Calculated properties

## Sc2Pd3Si5 (space group Ibam)
r²SCAN results
lightness (L*): 77
a* value: 1
yellowness (b*): 1
CIELAB chroma C*: 1

## monoclinic Ca3 Pd4 Zn2 (space group C2/m)
r²SCAN results
lightness (L*): 78
a* value: 0.00
yellowness (b*): 7
CIELAB chroma C*: 7

## MoNiPt2 (space group Pmmn)
r²SCAN results
lightness (L*): 85
a* value: -2
yellowness (b*): 0.00
CIELAB chroma C*: 2

## monoclinic Al1 Cu1 La3 (space group C2/m)
r²SCAN results
lightness (L*): 83
a* value: -1
yellowness (b*): 2
CIELAB chroma C*: 2

## orthorhombic Ag1 Cu3 Sc4 (space group Pmmm)
r²SCAN results
lightness (L*): 67
a* value: 9
yellowness (b*): 8
CIELAB chroma C*: 12

## tetragonal Ga4 Nb1 Rh5 (space group P4/mmm)
r²SCAN results
lightness (L*): 76
a* value: 0.00
yellowness (b*): 2
CIELAB chroma C*: 2

## monoclinic Au1 O7 Y4 (space group C2/m)
r²SCAN results
lightness (L*): 41
a* value: 0.00
yellowness (b*): -10
CIELAB chroma C*: 10

## orthorhombic Hf2 Pd5 Rh1 (space group Pbam)
r²SCAN results
lightness (L*): 81
a* value: -1
yellowness (b*): -3
CIELAB chroma C*: 3

## cubic Ge1 Sn1 (space group F-43m)
r²SCAN results
lightness (L*): 71
a* value: 4
yellowness (b*): -2
CIELAB chroma C*: 4

## ZrNi4Al2 (space group P21/m)
r²SCAN results
lightness (L*): 76
a* value: 3
yellowness (b*): 1
CIELAB chroma C*: 3

## cubic Co2 Sn1 Zn1 (space group Fm-3m)
r²SCAN results
lightness (L*): 74
a* value: -4
yellowness (b*): 9
CIELAB chroma C*: 10

## CaPdZn3 (space group Cmcm)
r²SCAN results
lightness (L*): 90
a* value: -1
yellowness (b*): 7
CIELAB chroma C*: 7